First-principles data

| Crystal | Symmetry | Theory | Result |
|---|---|---|---|
| Cu3Ga3Se4S2 | C222 | HSE | net moment 0.00 μB per atom |
| Sc$_2$BaF$_8$ | Amm2, No. 38 | HSE | computed least direct gap 8.64 eV |